First-principles data

## δ-TiH2 in Fm-3m, (111) surface, 12.8 Å film
LDA results
remark: doubtful: it includes the strain energy of another functional's geometry
surface energy: 1.86 J/m²

## (010) GaAl4As5 surface in Cm, no. 8, t_film = 6.0 Å
MACE-MPA-0 (machine-learned potential) results
surface energy: 0.64 J/m²

## (10-10) LuS surface in P63/mmc, no. 194, t_film = 15.7 Å
vdW-DF2 results
remark: doubtful: it includes the strain energy of another functional's geometry
surface energy: 0.84 J/m²

## (311) cubic SrF2 surface in Fm-3m, no. 225, t_film = 10.4 Å
PBEsol results
surface energy: 0.90 J/m²
measured: SrF2 (fluorite, Fm-3m): surface energy = 0.42 J/m² (controlled cleavage)